{"compound": "Sr2CaPt8Pd", "space_group": "C2/m", "system": "neutral Pt vacancy (6-fold site), 36-atom cell", "method": "r²SCAN", "average outward relaxation of the first-neighbor shell around the defect [Å]": -0.038, "maximum change in position of a host atom [Å]": 0.106}
{"compound": "CoHfSr₄O₈", "space_group": "Cmmm, no. 65", "system": "neutral V_O center (next to 1 Co), cell size N_atoms = 28", "method": "r²SCAN", "average outward relaxation of the first-neighbor shell around the defect [Å]": 0.129, "maximum change in position of a host atom [Å]": 0.258}
{"compound": "Ru₂MoNb₃", "space_group": "P4/mmm, no. 123", "system": "neutral V_Ru center, cell size N_atoms = 24", "method": "r²SCAN", "average outward relaxation of the first-neighbor shell around the defect [Å]": -0.030, "maximum change in position of a host atom [Å]": 0.068}
{"compound": "GaRuSr₂", "space_group": "R3m, no. 160", "system": "neutral V_Sr center (site 1 of 2), cell size N_atoms = 28", "method": "r²SCAN", "average outward relaxation of the first-neighbor shell around the defect [Å]": -0.011, "maximum change in position of a host atom [Å]": 0.089}